Computed values

InSb3Se3Te3, sheet by HSEsol (remark: doubtful) -> conduction band minimum below the vacuum level 4.77 eV
SnZrSe4 [Imma], (110)-oriented surface, 5.4 Å film by MS2 -> conduction band minimum below the vacuum level 4.84 eV
SnPb2Se2Te [Imm2], (010)-oriented surface, 6.2 Å film by DFT (PBE) -> conduction band minimum below the vacuum level 3.19 eV
ordered Sn0.5Si0.5O2 [Cmmm], (010)-oriented surface, 6.4 Å film by rev-vdW-DF2 -> conduction band minimum below the vacuum level 6.00 eV
w-BN, (10-10)-oriented surface, 11.0 Å film by HSEsol -> conduction band minimum below the vacuum level 2.08 eV; vs experiment: BN (cubic, F-43m): electron affinity -0.3 eV
lautite (CuAsS), (010)-oriented surface, 3.8 Å film by DFT (PBEsol) -> conduction band minimum below the vacuum level 4.98 eV
Bi4Sb2Se9, two-dimensional (2D) nanosheet by PBE+D3(BJ) -> conduction band minimum below the vacuum level 4.90 eV
BeZnO2 [P3m1], (11-20) surface, 7.4 Å film by hybrid DFT (HSE06) -> conduction band minimum below the vacuum level 3.02 eV
Al2Ge2O7 [C2/c], (001)-oriented surface, 13.7 Å film by PBE0@PBE -> conduction band minimum below the vacuum level 3.58 eV
AlNbO4 [Pbcn], (010) surface, 11.3 Å film by DFT (r2SCAN) -> conduction band minimum below the vacuum level 3.92 eV
Ga3AsSb2 [Imm2], (010)-oriented surface, 6.4 Å film by DFT (PBE) -> conduction band minimum below the vacuum level 4.64 eV
ordered Mg0.5Zn0.5O [Pmmn], (100)-oriented surface, 6.1 Å film by revTPSS (remark: doubtful: the cells may differ in a second way, such as a distortion that only some of them made, so their differences needn't come from the stated change) -> conduction band minimum below the vacuum level 2.61 eV